{"compound": "elementary step CHCHCC* + * → C2H2* + C2* on Mo(321)", "method": "harmonic transition-state theory on optB88-vdW//rev-vdW-DF2", "remark": "the same calculation in rev-vdW-DF2 missed its lab check on barriers", "log10(kf/s⁻¹) at 200 °C": 4.2, "log10(kf/s⁻¹) at 300 °C": 5.7, "log10(kf/s⁻¹) at 400 °C": 6.8, "log10 of the backward rate constant in site⁻¹ s⁻¹ at 300 °C and unit coverages": 0.0}
{"compound": "reaction W(cyclo[CCHCHCHCHCH])* → W* + cyclo[CCHCHCHCHCH]* on Si-terminated tetragonal WSi2(112)", "method": "harmonic transition-state theory on r2SCAN+rVV10//rev-vdW-DF2", "remark": "the same calculation in rev-vdW-DF2 missed its lab check on barriers; only an estimate, as no saddle converged", "log10(kf/s⁻¹) at 200 °C": -9.2, "log10(kf/s⁻¹) at 300 °C": -5.2, "log10(kf/s⁻¹) at 400 °C": -2.3, "log10 of the backward rate constant in site⁻¹ s⁻¹ at 300 °C and unit coverages": 10.3}
{"compound": "reaction RhCp(CO)2* + H* → Rh(CO)2* + CpH* on Rh(211)", "method": "harmonic transition-state theory on optB88-vdW//rev-vdW-DF2", "remark": "the same calculation in rev-vdW-DF2 missed its lab check on barriers; a bond is so stretched that an adsorbate may be little more than its pieces; the saddle is only one stage's, and another may be higher; DFT didn't follow the whole path", "log10 of the forward rate constant in s⁻¹ at 200 °C, per site at unit coverages": 3.2, "log10 of the forward rate constant in s⁻¹ at 300 °C, per site at unit coverages": 4.9, "log10 of the forward rate constant in s⁻¹ at 400 °C, per site at unit coverages": 6.1}
{"compound": "the reaction CoH(PF3)2* → Co(PF3)2* + H* on Si-terminated CoSi2(111)", "method": "harmonic transition-state theory on RPBE//rev-vdW-DF2", "log10(kf/s⁻¹) at 200 °C": 12.2, "log10(kf/s⁻¹) at 300 °C": 12.4, "log10(kf/s⁻¹) at 400 °C": 12.5, "log10 of the backward rate constant in site⁻¹ s⁻¹ at 300 °C and unit coverages": 9.7}
{"compound": "SiF3_ads → SiF2_ads + F_ads on silicon-terminated tetragonal MoSi2(112)", "method": "harmonic transition-state theory on r2SCAN+rVV10//rev-vdW-DF2", "remark": "the same calculation in rev-vdW-DF2 missed its lab check on barriers", "log10(kf/s⁻¹) at 200 °C": 7.9, "log10(kf/s⁻¹) at 300 °C": 8.7, "log10(kf/s⁻¹) at 400 °C": 9.2, "log10 of the backward rate constant in site⁻¹ s⁻¹ at 300 °C and unit coverages": 8.6}
{"compound": "AlF2I_ad → AlFI_ad + F_ad on Al-terminated γ-TiAl (110)", "method": "harmonic transition-state theory on r2SCAN+rVV10//rev-vdW-DF2", "remark": "the same calculation in rev-vdW-DF2 missed its lab check on barriers; the slab's lower magnetic state isn't used", "log10(kf/s⁻¹) at 200 °C": 5.0, "log10(kf/s⁻¹) at 300 °C": 6.4, "log10(kf/s⁻¹) at 400 °C": 7.4, "log10 of the backward rate constant in site⁻¹ s⁻¹ at 300 °C and unit coverages": 10.4, "common logarithm of the reaction probability per molecule striking the surface from the gas at 300 °C": 0.0}
{"compound": "the reaction SiHN(CH3)2* → N(CH3)2* + SiH* on Si-terminated Mo3Si(110)", "method": "harmonic transition-state theory on RPBE//rev-vdW-DF2", "log10(kf/s⁻¹) at 200 °C": 9.8, "log10(kf/s⁻¹) at 300 °C": 10.6, "log10(kf/s⁻¹) at 400 °C": 11.1, "log10 of the backward rate constant in site⁻¹ s⁻¹ at 300 °C and unit coverages": 11.1}
{"compound": "*Nb(CH3) → *Nb(CH2) + *H on NbSi2(10-12) (Si-terminated)", "method": "harmonic transition-state theory on r2SCAN+rVV10//rev-vdW-DF2", "remark": "the same calculation in rev-vdW-DF2 missed its lab check on barriers; the barrier may be too low, as DFT didn't follow the whole path", "log10(kf/s⁻¹) at 200 °C": -0.7, "log10(kf/s⁻¹) at 300 °C": 1.4, "log10(kf/s⁻¹) at 400 °C": 2.9, "log10 of the backward rate constant in site⁻¹ s⁻¹ at 300 °C and unit coverages": 1.3}
{"compound": "HCOOH* → HCO* + OH* on CO/Ru(0001) (CO precoverage = 9.8 nm⁻²)", "system": "surface cell area 1.02 nm²", "method": "harmonic transition-state theory on RPBE//rev-vdW-DF2", "remark": "the barrier may be too high, as the path starts above the reactants' lowest state", "log10(kf/s⁻¹) at 200 °C": -4.2, "log10(kf/s⁻¹) at 300 °C": -1.4, "log10(kf/s⁻¹) at 400 °C": 0.6, "log10 of the backward rate constant in site⁻¹ s⁻¹ at 300 °C and unit coverages": 3.3}
{"compound": "ligand-dissociation step Ir(cyclo[C(CH2)CHCHCHCH])* ⟶ Ir* + cyclo[C(CH2)CHCHCHCH]* at the Ir(111) surface", "method": "harmonic transition-state theory on r2SCAN+rVV10//rev-vdW-DF2", "remark": "the same calculation in rev-vdW-DF2 missed its lab check on barriers", "log10(kf/s⁻¹) at 200 °C": 1.4, "log10(kf/s⁻¹) at 300 °C": 3.1, "log10(kf/s⁻¹) at 400 °C": 4.4, "log10 of the backward rate constant in site⁻¹ s⁻¹ at 300 °C and unit coverages": 4.3}
{"compound": "N loss from Ta(CH3)2NCl2* to give Ta(CH3)2Cl2* and N* on N-terminated ε-TaN(10-11)", "method": "harmonic transition-state theory on optB88-vdW//rev-vdW-DF2", "remark": "the same calculation in rev-vdW-DF2 missed its lab check on barriers; a lower path, on which other bonds change too, may exist; the barrier may be too low, as DFT didn't follow the whole path", "log10(kf/s⁻¹) at 200 °C": -3.1, "log10(kf/s⁻¹) at 300 °C": -0.3, "log10(kf/s⁻¹) at 400 °C": 1.7, "log10 of the backward rate constant in site⁻¹ s⁻¹ at 300 °C and unit coverages": 3.9}
{"compound": "MoNI(a) + H(a) → MoN(a) + HI(a) step on a β-Mo2N(001) slab with both Mo and N in the terminating layer", "method": "harmonic transition-state theory on r2SCAN+rVV10//rev-vdW-DF2", "remark": "the same calculation in rev-vdW-DF2 missed its lab check on barriers; only an estimate, as no saddle converged", "log10 of the forward rate constant in s⁻¹ at 200 °C, per site at unit coverages": -16.1, "log10 of the forward rate constant in s⁻¹ at 300 °C, per site at unit coverages": -11.0, "log10 of the forward rate constant in s⁻¹ at 400 °C, per site at unit coverages": -7.5, "log10 of the backward rate constant in site⁻¹ s⁻¹ at 300 °C and unit coverages": 12.4}
{"compound": "reaction Al(EtCp)Cl2* → AlCl2* + (EtCp)* on Al/Ni-terminated NiAl(110)", "method": "harmonic transition-state theory on r2SCAN+rVV10//rev-vdW-DF2", "remark": "the same calculation in rev-vdW-DF2 missed its lab check on barriers; the saddle has no imaginary mode on a rigid slab", "log10(kf/s⁻¹) at 200 °C": 10.7, "log10(kf/s⁻¹) at 300 °C": 11.0, "log10(kf/s⁻¹) at 400 °C": 11.2, "log10 of the backward rate constant in site⁻¹ s⁻¹ at 300 °C and unit coverages": 9.1, "common logarithm of the reaction probability per molecule striking the surface from the gas at 300 °C": 0.0}
{"compound": "*C2H5 → *CH3CH + *H on Al3Ti(110) (Al-terminated)", "method": "harmonic transition-state theory on optB88-vdW//rev-vdW-DF2", "remark": "the same calculation in rev-vdW-DF2 missed its lab check on barriers", "log10(kf/s⁻¹) at 200 °C": 1.9, "log10(kf/s⁻¹) at 300 °C": 3.7, "log10(kf/s⁻¹) at 400 °C": 5.0, "log10 of the backward rate constant in site⁻¹ s⁻¹ at 300 °C and unit coverages": 5.6}
{"compound": "reaction tmeda* → CH3N(CH2)CH2CH2N(CH3)CH3* + H* on Ni/Si-terminated NiSi(111)", "system": "tmeda: tetramethylethylenediamine", "method": "harmonic transition-state theory on optB88-vdW//rev-vdW-DF2", "remark": "the same calculation in rev-vdW-DF2 missed its lab check on barriers", "log10(kf/s⁻¹) at 200 °C": 0.2, "log10(kf/s⁻¹) at 300 °C": 2.6, "log10(kf/s⁻¹) at 400 °C": 4.4, "log10 of the backward rate constant in site⁻¹ s⁻¹ at 300 °C and unit coverages": -0.8, "common logarithm of the reaction probability per molecule striking the surface from the gas at 300 °C": -2.0}
{"compound": "reaction chain-C6* → CCCC* + C2* on Si-terminated PtSi(011) (axes b < a < c)", "system": "chain-C6: a chain of bare carbon atoms", "method": "harmonic transition-state theory on optB88-vdW//rev-vdW-DF2", "remark": "the same calculation in rev-vdW-DF2 missed its lab check on barriers", "log10(kf/s⁻¹) at 200 °C": -8.6, "log10(kf/s⁻¹) at 300 °C": -4.9, "log10(kf/s⁻¹) at 400 °C": -2.3, "log10 of the backward rate constant in site⁻¹ s⁻¹ at 300 °C and unit coverages": 3.2}
{"compound": "the reaction CH3I* → CH3* + I* on Ru/Si-terminated CsCl-type RuSi(110)", "method": "harmonic transition-state theory on rev-vdW-DF2", "remark": "this method missed its lab check on barriers", "log10(kf/s⁻¹) at 200 °C": 3.7, "log10(kf/s⁻¹) at 300 °C": 5.3, "log10(kf/s⁻¹) at 400 °C": 6.3, "log10 of the backward rate constant in site⁻¹ s⁻¹ at 300 °C and unit coverages": -2.1, "common logarithm of the reaction probability per molecule striking the surface from the gas at 300 °C": -3.2}
{"compound": "surface reaction cyclo[CH(SiI)CHCHCHCH](ads) → cyclo[CH(Si)CHCHCHCH](ads) + I(ads) on CoSi(100) with mixed Co/Si termination", "method": "harmonic transition-state theory on r2SCAN+rVV10//rev-vdW-DF2", "remark": "the same calculation in rev-vdW-DF2 missed its lab check on barriers; the slab's lower magnetic state isn't used", "log10(kf/s⁻¹) at 200 °C": 4.3, "log10(kf/s⁻¹) at 300 °C": 5.9, "log10(kf/s⁻¹) at 400 °C": 7.1, "log10 of the backward rate constant in site⁻¹ s⁻¹ at 300 °C and unit coverages": 8.7}
{"compound": "bond-breaking step that turns adsorbed Ti(NH3)Br3 into adsorbed Ti(NH2)Br3 plus hydrogen adatom on N/Ti-terminated TiN(100)", "method": "harmonic transition-state theory on optB88-vdW//rev-vdW-DF2", "remark": "the same calculation in rev-vdW-DF2 missed its lab check on barriers", "log10(kf/s⁻¹) at 200 °C": 8.0, "log10(kf/s⁻¹) at 300 °C": 8.7, "log10(kf/s⁻¹) at 400 °C": 9.2, "log10 of the backward rate constant in site⁻¹ s⁻¹ at 300 °C and unit coverages": 2.2}
{"compound": "the reaction Al(acac)(CH3)* → Al(CH3)* + acac* on Al-terminated θ-CuAl2(001)", "system": "acac: acetylacetonate", "method": "harmonic transition-state theory on r2SCAN+rVV10//rev-vdW-DF2", "remark": "the same calculation in rev-vdW-DF2 missed its lab check on barriers; the surface itself rearranges", "log10(kf/s⁻¹) at 200 °C": -0.2, "log10(kf/s⁻¹) at 300 °C": 2.2, "log10(kf/s⁻¹) at 400 °C": 3.8, "log10 of the backward rate constant in site⁻¹ s⁻¹ at 300 °C and unit coverages": 5.6}
{"compound": "bond-breaking step that turns adsorbed CH3CCHC(CH3)O into adsorbed CH3CCHCCH3 plus oxygen adatom on Al/Sc-terminated Al3Sc(111)", "method": "harmonic transition-state theory on RPBE//rev-vdW-DF2", "log10(kf/s⁻¹) at 200 °C": 6.3, "log10(kf/s⁻¹) at 300 °C": 7.5, "log10(kf/s⁻¹) at 400 °C": 8.4, "log10 of the backward rate constant in site⁻¹ s⁻¹ at 300 °C and unit coverages": -6.0}
{"compound": "the reaction Al(CH3CH(CH2)CH3)Cl2* → AlCl2* + CH3CH(CH2)CH3* on Al-terminated Al3Ta(110)", "method": "harmonic transition-state theory on optB88-vdW//rev-vdW-DF2", "remark": "the same calculation in rev-vdW-DF2 missed its lab check on barriers", "log10(kf/s⁻¹) at 200 °C": 6.6, "log10(kf/s⁻¹) at 300 °C": 7.7, "log10(kf/s⁻¹) at 400 °C": 8.4, "log10 of the backward rate constant in site⁻¹ s⁻¹ at 300 °C and unit coverages": 12.2, "common logarithm of the reaction probability per molecule striking the surface from the gas at 300 °C": 0.0}
{"compound": "the reaction AlH(acac)* → AlH* + acac* on Al/Rh-terminated RhAl(110)", "system": "acac: acetylacetonate", "method": "harmonic transition-state theory on r2SCAN+rVV10//rev-vdW-DF2", "remark": "the same calculation in rev-vdW-DF2 missed its lab check on barriers; the saddle has no imaginary mode on a rigid slab; DFT didn't follow the whole path", "log10(kf/s⁻¹) at 200 °C": -12.5, "log10(kf/s⁻¹) at 300 °C": -8.4, "log10(kf/s⁻¹) at 400 °C": -5.5, "log10 of the backward rate constant in site⁻¹ s⁻¹ at 300 °C and unit coverages": 6.6}
{"compound": "bond scission of adsorbed CH3N(CH2)CH2O that gives CH3N(CH2)CHO* and H* on copper (111)", "method": "harmonic transition-state theory on r2SCAN+rVV10//rev-vdW-DF2", "remark": "the same calculation in rev-vdW-DF2 missed its lab check on barriers", "log10(kf/s⁻¹) at 200 °C": 7.9, "log10(kf/s⁻¹) at 300 °C": 8.9, "log10(kf/s⁻¹) at 400 °C": 9.6, "log10 of the backward rate constant in site⁻¹ s⁻¹ at 300 °C and unit coverages": 5.5}